First-principles data

compound; symmetry; method; remark; ratio of bulk to shear moduli (K/G); speed of longitudinal sound waves [km s⁻¹]; transverse speed of sound [km s⁻¹]; mean sound speed [km s⁻¹]; θ_Debye [K]; κ_min [W/(m·K)]
SrBOF3; P21/c; r2SCAN; -; 1.59; 5.04; 2.95; 3.27; 431; 1.2
rock-salt SrTe; Fm-3m; r²SCAN+rVV10; -; 1.57; 3.75; 2.20; 2.44; 218; 0.41
Ti2PTe; R3m; r2SCAN; metallic, and in good metals electrons carry most of the heat; 1.62; 5.86; 3.41; 3.78; 427; 1.0
Y4P3Te; P63/mmc; r2SCAN; metallic, and in good metals electrons carry most of the heat; 1.47; 5.71; 3.41; 3.77; 387; 0.83
Ni3Pt3Ga2; Pmmm; r2SCAN; metallic, and in good metals electrons carry most of the heat; 2.41; 4.86; 2.51; 2.81; 355; 0.99
La3MgZn2; P4/mmm; r2SCAN; metallic, and in good metals electrons carry most of the heat; 1.91; 3.58; 1.99; 2.21; 217; 0.46
α-Hf(HPO4)2·H2O; -; r²SCAN+rVV10; -; 0.87; 4.00; 2.70; 2.94; 399; 1.1
Ca2Ag2Ge; C2/c; r2SCAN; metallic, and in good metals electrons carry most of the heat; 2.81; 3.89; 1.91; 2.15; 225; 0.53
Mg2PdSi2; C2/m; r2SCAN; metallic, and in good metals electrons carry most of the heat; 2.66; 5.86; 2.93; 3.29; 380; 0.98
KNaLiPS4; I-4; r2SCAN; -; 1.94; 4.83; 2.67; 2.97; 312; 0.70
La4MnOSe6; P63mc; r2SCAN; -; 2.32; 4.15; 2.17; 2.43; 248; 0.56
Sr2ScAlO5; Ima2; r2SCAN; -; 1.74; 6.98; 3.98; 4.43; 550; 1.5
YNiIr; Imma; r2SCAN; metallic, and in good metals electrons carry most of the heat; 2.63; 4.75; 2.38; 2.67; 313; 0.82
C16H14CaO8; C2/c; r²SCAN+rVV10; -; 2.32; 3.93; 2.06; 2.30; 317; 0.96
WFe5Si4; P4/mmm; r2SCAN; metallic, and in good metals electrons carry most of the heat; 1.61; 7.06; 4.12; 4.57; 616; 1.7
Ba2LaTi2O7; I4/mmm; r²SCAN+U; metallic, and in good metals electrons carry most of the heat; 2.01; 6.08; 3.33; 3.71; 458; 1.2
Sr2CuGa3; Fmmm; r2SCAN; metallic, and in good metals electrons carry most of the heat; 1.73; 4.07; 2.33; 2.58; 264; 0.57
Ba2FeV2O8(OH); P21/m; r²SCAN+U; -; 2.02; 5.40; 2.95; 3.29; 409; 1.1
NaO2; Pbca; r2SCAN; -; 2.32; 4.93; 2.58; 2.88; 368; 1.0
Mg3Au3Al2; P63/mcm; r2SCAN; metallic, and in good metals electrons carry most of the heat; 2.28; 4.20; 2.21; 2.47; 282; 0.70
La4BiSbAs2; P2/m; r²SCAN+rVV10; metallic, and in good metals electrons carry most of the heat; 1.69; 4.11; 2.36; 2.62; 245; 0.48
Sr2SnMoO6; P21/c; r2SCAN; -; 2.31; 6.58; 3.45; 3.86; 487; 1.4
Fe3NiP2; Pmc21; r2SCAN; metallic, and in good metals electrons carry most of the heat; 2.19; 6.89; 3.67; 4.10; 550; 1.6
CaFeRuGe2; I-4m2; r2SCAN; metallic, and in good metals electrons carry most of the heat; 1.90; 5.26; 2.92; 3.26; 374; 0.92